Calculations on triclinic Y16GeC7S8 (space group P-1, No. 2) with HSE06 hybrid DFT yield a net spin moment of 0.00 μB per atom.

With r2SCAN meta-GGA, we obtain for tetragonal Mg14AgAl (101) (space group P4/mmm, No. 123) (remark: on the Mg7Ag side of (101), next to Mg) a H2 dissociation barrier starting from the gas-phase molecule at the r2SCAN level of 0.836 eV, a r2SCAN energy of H2 fragments coadsorbed on neighboring sites of -0.23 eV and a transition-state (TS) energy for H2 splitting at the r2SCAN level of 0.84 eV.